Simulation summary

Calculations on the Rh interstitial in hexagonal GaN (charge +1, spin 1, about C3v symmetry, nucleus: Ga with 4 N at 1.92 to 1.94 Å, 4.12 Å from the atom with the most spin, mean of 3 alike) with HSE06 yield a nuclear quadrupole coupling constant (NQCC) of gallium-69 of 5.15 MHz, an electric field gradient asymmetry parameter of 0.10, a site spin magnetisation (Voronoi-cell integration) of 0.020 electrons, an integrated s spin density inside the atomic PAW sphere of 0.008 electrons, an atomic p spin population ρ_p (PAW sphere) of 0.015 electrons and a d-orbital spin population in the atom's PAW sphere of 0.001 electrons.

Calculations on a substitutional Mo impurity at the Ga site in monoclinic Ga2O3 (charge +1, spin 1, on the Ga site with 6 O at a mean 2.00 Å, about C1 symmetry, nucleus: Ga with 6 O at 1.92 to 2.12 Å, 3.12 Å from the atom with the most spin) with r²SCAN on HSE06 geometries yield a nuclear quadrupole coupling constant (NQCC) of gallium-69 of 9.61 MHz and a site spin magnetisation (Voronoi-cell integration) of 0.010 electrons.